Simulation summary

## CSe2 (Cmce), at 4.5 gigapascals
DD-r2SCANH results
theoretical band gap: 1.83 eV

## CSi3 (P-4m2)
r2SCAN results
theoretical band gap: 0.22 eV

## CrCuV2 (P4/mmm)
PBEsol results
theoretical band gap: 0.00 eV

## BiCaPSr2 (P4/mmm), at 3 gigapascals
LDA results
theoretical band gap: 0.00 eV